zinc-blende gallium(III) arsenide (F-43m), complex of antisite Ga on the As sublattice and interstitial H, charge 0, spin 1/2, about Cs symmetry, nucleus: Ga with 4 As at 2.45 to 2.46 Å, 6.08 Å from the atom with the most spin / r2SCAN on HSE06 geometries (remark: the isotropic part lacks core polarization; in a test radical the isotropic part was over 25% off the all-electron value) / isotropic ⁶⁹Ga hyperfine coupling a 34.3 MHz / axial ⁶⁹Ga hyperfine coupling b (A∥ = a + 2b) 7.62 MHz
wurtzite gallium(III) nitride (P63mc), complex of a substitutional Li impurity at the Ga site and a substitutional Sc impurity at the Ga site, charge 0, spin 1, about Cs symmetry, nucleus: Ga with 4 N at 1.93 to 1.94 Å, 1.94 Å from the atom with the most spin, mean of 2 alike / DD-PBE0 on HSE06 geometries (remark: the isotropic part lacks core polarization) / isotropic ⁶⁹Ga hyperfine coupling a -49.9 MHz / axial ⁶⁹Ga hyperfine coupling b (A∥ = a + 2b) 0.76 MHz